dissociation of adsorbed Al(CH<sub>3</sub>)F<sub>2</sub> into adsorbed Al(CH<sub>3</sub>)F and F on Mo(321) | harmonic transition-state theory on optB88-vdW//rev-vdW-DF2 (remark: the same calculation in rev-vdW-DF2 missed its lab check on barriers) | log10 of the forward rate constant in s⁻¹ at 200 °C: 9.9 | log10 of the forward rate constant in s⁻¹ at 300 °C: 10.5 | log10 of the forward rate constant in s⁻¹ at 400 °C: 10.9 | log10 k<sub>b</sub> (s⁻¹ per site, unit coverages) at 300 °C: 8.8 | base-10 logarithm of the reactive sticking coefficient at 300 °C: 0.0